DFT results

- Ca₂PtAl in R3m, no. 160: r²SCAN+rVV10 exfoliation energy per unit area 42.9 meV/Å^2, exfoliation energy 170 meV/atom, monolayer density of states at the Fermi level 0.70 per eV per atom, monolayer work function 2.62 eV, out-of-plane distance between a layer's outermost nuclei 3.62 Å
- (001) Hf₂ZrN₄ surface in Cmcm, no. 63, top layer half a layer of ZrN, then N, from the bulk band edges: hybrid DFT (HSE06) ionization potential 5.47 eV
- orthorhombic LaYO3 in Pnma, La vacancy: r²SCAN with HSE06 band edges (remark: further charges may be stable) no. of unpaired electrons for defect charge +2 1, no. of unpaired electrons for defect charge +1 0.00, no. of unpaired electrons for defect charge -1 0.00, no. of unpaired electrons for defect charge -2 1, no. of unpaired electrons for defect charge -3 0.00
- Ga8BiAs7 in F-43m, (100) surface, ending in half a plane of Ga over 4 As, 4 Ga and BiAs3, from the bulk band edges: hybrid DFT (HSE06) conduction band minimum below the vacuum level 4.14 eV